Calculated properties

copper palladium silicide Cu2PdSi in I-4m2 by r2SCAN meta-GGA -> plasma frequency 7.38 eV, rms Fermi velocity 8.47 ×10⁵ m/s, resistivity times mean free path 7.76 ×10⁻¹⁶ Ω m², lowest plasma frequency 7.18 eV, highest plasma frequency 7.76 eV, resistivity times mean free path along best axis 7.28 ×10⁻¹⁶ Ω m²
sodium yttrium nickel hydride NaYNiH6 in F-43m by r2SCAN meta-GGA -> plasma frequency 1.09 eV, rms Fermi velocity 2.87 ×10⁵ m/s, resistivity times mean free path 141 ×10⁻¹⁶ Ω m²
Au2SiTe3 in Imm2 by r2SCAN+rVV10 -> plasma frequency 1.47 eV, rms Fermi velocity 3.75 ×10⁵ m/s, resistivity times mean free path 92.9 ×10⁻¹⁶ Ω m², lowest plasma frequency 1.19 eV, highest plasma frequency 1.89 eV, resistivity times mean free path along best axis 63.2 ×10⁻¹⁶ Ω m²
intermetallic La3Ru2 in R-3c by r2SCAN meta-GGA -> plasma frequency 2.80 eV, rms Fermi velocity 4.55 ×10⁵ m/s, resistivity times mean free path 29.8 ×10⁻¹⁶ Ω m², lowest plasma frequency 2.61 eV, highest plasma frequency 3.16 eV, resistivity times mean free path along best axis 21.8 ×10⁻¹⁶ Ω m²